First-principles data

Crystal  System  Functional  Remark  Segregation energy from a substitutional site in bulk Ru (negative if bound) [eV]
gallium impurity at the (11-21)[1-100] symmetric tilt boundary in hexagonal close-packed ruthenium  most compressed Ru substitutional site, solute coverage 1/0.84 nm⁻²  r²SCAN  this method missed its lab check  -0.20
Ag-segregated Ru(0001)/TaN(0001) coincidence interface, with TaN in the WC prototype and Ta-terminated  most compressed Ru site substituted (one solute per 1.01 nm²), 16:13 commensurate cells, misorientation 13.9°, TaN strains 2.2% and 2.2%  r²SCAN  not checked against measurements; an idealized interface, with no sites tried inside the TaN  0.06